Simulation summary

The model's only N atom bonded to two Al, one Ga and one Si in the Al0.25Ga0.75N in a stack of Si3N4 on the polar faces of Al0.25Ga0.75N was studied in PBEsol on HSE06 geometries (remark: atoms' shifts narrowly missed their lab check; one small model of the interface), where its initial-state N 1s binding-energy shift (relative to the mean line inside the Al0.25Ga0.75N) equals 0.45 eV.